At the r²SCAN level, Ag8SiS6 [Pmn21] shows a shortest Si–S bond length of 2.14 Å and a shortest Ag–S bond length of 2.46 Å.
At the r²SCAN level, Cu$_{8}$Au$_{4}$In [Pmm2, no. 25] shows a d$_{NN}$(Cu–Cu) of 2.58 Å, a shortest Cu–Au bond length of 2.61 Å and a shortest Cu–In bond length of 2.61 Å.
According to r2SCAN+rVV10, Rb3LaSm2Te6 [C2/m] has a shortest Sm–Te bond length of 3.16 Å, a shortest La–Te bond length of 3.23 Å and a shortest Rb–Te bond length of 3.59 Å.
According to r²SCAN, K$_{2}$SeBr$_{2}$F$_{4}$ [I4/mmm, no. 139] has a shortest Se–F bond length of 1.93 Å, a shortest Se–Br bond length of 2.60 Å and a shortest K–F bond length of 3.25 Å.
At the r²SCAN level, Zr$_{3}$Ru$_{3}$Ge$_{2}$Si [P$\bar{6}$2m, no. 189] shows a shortest Ru–Si bond length of 2.46 Å, a shortest Ru–Ge bond length of 2.63 Å and a shortest Zr–Ge bond length of 2.75 Å.
According to r2SCAN+rVV10, Cs2CdZnP2 [Ibam] has a shortest Zn–P bond length of 2.53 Å, a shortest Cd–P bond length of 2.70 Å and a shortest Cs–P bond length of 3.41 Å.
At the r²SCAN level, Ti$_{4}$CoIn$_{3}$ [P4/mmm, no. 123] shows a shortest Ti–Co bond length of 2.59 Å, a d$_{NN}$(In–In) of 2.98 Å and a d$_{NN}$(Ti–Ti) of 2.98 Å.
At the r²SCAN level, KAc$_{2}$IrO$_{6}$(O$_{2}$) [P2/m, no. 10] shows a d$_{NN}$(O–O) of 1.46 Å, a shortest Ir–O bond length of 1.90 Å, a shortest Ac–O bond length of 2.57 Å and a shortest K–O bond length of 2.78 Å.
According to r2SCAN+rVV10, ScPS4 [P-1] has a shortest P–S bond length of 2.01 Å and a shortest Sc–S bond length of 2.55 Å.
At the r²SCAN level, Li$_{2}$PtSb [F$\bar{4}$3m, no. 216] shows a d$_{NN}$(Li–Li) of 2.73 Å, a shortest Li–Pt bond length of 2.73 Å and a shortest Li–Sb bond length of 2.73 Å.
According to r²SCAN, Y$_{3}$MgPd$_{8}$ [R3m, no. 160] has a d$_{NN}$(Pd–Pd) of 2.67 Å, a shortest Mg–Pd bond length of 3.03 Å and a shortest Y–Pd bond length of 3.03 Å.
At the r²SCAN level, FeAl2 [Cmcm] shows a shortest Fe–Al bond length of 2.52 Å and a d$_{NN}$(Al–Al) of 2.58 Å.